First-principles data

[HSE06 on r2SCAN geometries] amorphous InGaZnO4 (a-InGaZnO4), Ga atom (neighbours O at 1.87, 1.88 and 1.90 Å; H at 1.73 Å; nearest metal Ga at 2.91 Å; 1.66 Å from the defect) at an O vacancy holding one H (charge 0; as H on metal; the missing O was bonded to 2 Ga and 1 Zn; nearest metals Ga at 1.7 Å, Ga at 1.8 Å, Zn at 2.0 Å, Zn at 3.8 Å and In at 3.8 Å) (remark: a learned potential made the glass; it may ionize in a larger cell; this form is never the stable one in HSE06): integrated s spin density within the atom's PAW sphere = 0.007 electrons, p component of the local spin magnetization in the PAW sphere = 0.025 electrons, d component of the site-projected spin magnetisation (PAW sphere) = 0.018 electrons
[HISS] S-decorated As vacancy near the Al2O3 interface on the As-terminated In0.5Ga0.5As(001) surface, 1.1 Å deep in In0.5Ga0.5As, interface 1, top As-terminated In0.5Ga0.5As(001)/Al2O3 interface (remark: one site in one model; not checked against measurements): passivation reaction energy (negative if exothermic) exchanging atoms with orthorhombic S8 (Fermi level at mid-gap of In0.5Ga0.5As) = -2.66 eV, passivation reaction energy (negative if exothermic) from H2S, releasing H2 (Fermi level at mid-gap of In0.5Ga0.5As) = -2.16 eV
[r2SCAN+rVV10//rev-vdW-DF2] the sublimation Ga2(C9H14N2)2(Me)2(s) → Ga2(C9H14N2)2(Me)2(g) (C9H14N2 has SMILES CC(C)(C)[N-]Cc1ccc[n-]1), molecular crystal, space group C2/c, 4 formula units per primitive cell, hypothetical packing copied from the Al analogue (remark: the same calculation in rev-vdW-DF2 missed its lab check on differences between like compounds): electronic sublimation energy (no vibrational corrections) = 162.5 kJ/mol, heat of sublimation at 298 K (approximated as static energy − 2RT) = 157.5 kJ/mol
[r2SCAN meta-GGA] Hf_Ta substitutional defect in amorphous Ta50N32O18, averaged over the different sites (remark: not checked against measurements; a learned potential made the glass): substitutional energy with respect to bulk hafnium and bulk tantalum = -0.72 eV